Computed values

- ordered W₀.₅Mo₀.₅SSe [#26]: rev-vdW-DF2 ΔH_f -0.81 eV/atom
- HfCuZn [#189]: r2SCAN average volume per atom 15.6 Å3/atom
- TiNbWN₃ [#174], neutral W-site vacancy, supercell size: 36 atoms: r2SCAN (remark: doubtful: the average over energy may be far from the value at the Fermi level itself, and can even change the other way) D(E) averaged from about 0.4 eV below to about 0.4 eV above E_F 0.169 states/eV per atom
- Cu2ZnSnSe4 [I-42m], Al substituting for Cu, 1 in 8: SevenNet-0 (machine-learned potential) substitution energy E_sub -0.96 eV
- Ra2SrPo3 [P-3m1], (10-10) surface, 8.7 Å film: HSE06 electron affinity χ 2.96 eV
- Ti₂RuZn [#123], neutral interstitial H, supercell size: 32 atoms, reference: pure elements: PBEsol formation energy 0.06 eV
- VPd₂Ag [#123]: HSE06 D(E) averaged from about 0.2 eV below to about 0.2 eV above E_F 0.575 states/eV per atom, ⟨v_F⟩ 5.212 10⁵ m/s
- Sc4Pt2AgZn [R-3m]: HSE06 D(E) averaged from about 0.4 eV below to about 0.4 eV above E_F 0.469 states/eV per atom
- Co₄PdAl₅ (1 1 0) [#123], film 7.9 angstroms in thickness: BEEF-vdW (remark: doubtful: it includes the strain energy of another functional's geometry) specific surface energy 2.09 J/m²
- Au3Cu [Pmmm], (110) surface, 4.1 Å film: PBEsol specific surface energy 1.30 J/m²
- ZrRuIn (0 1 0) [#63], film 11.8 angstroms in thickness: PBEsol specific surface energy 0.99 J/m²
- CsCO₃ [#167], neutral C-site vacancy, supercell size: 40 atoms, reference: pure elements: PBEsol (remark: doubtful: the cells may be in different spin or electronic states, so their differences needn't come from the stated change) formation energy 4.71 eV
- Ca3ZnMnO6 [R-3c], Mg substituting for Zn, 1 in 4: HISS (remark: not the ground state) theoretical widest band gap in the vicinity of the Fermi level 4.880 eV, theoretical E_gap (HOMO-LUMO) 4.880 eV, total magnetization of the cell 12 μ_B, largest atomic spin magnetic moment 2.782 μ_B
- ordered Hf₀.₇₅Zr₀.₂₅SSe [#10], neutral Hf-site vacancy (site 2 of 3), supercell size: 24 atoms, reference: pure elements: HSE06+D3(BJ) (remark: doubtful: it includes the strain energy of another functional's geometry) formation energy 7.48 eV
- Rb2CdZn2O4 [C2/m], neutral O interstitial, 36-atom cell, from the pure elements: HSE06 (remark: doubtful: it includes the strain energy of another functional's geometry) formation energy 0.79 eV
- ordered InAs₀.₈Sb₀.₂ [#44]: HSE06 (remark: doubtful: it includes the strain energy of another functional's geometry) ΔH_f -0.32 eV/atom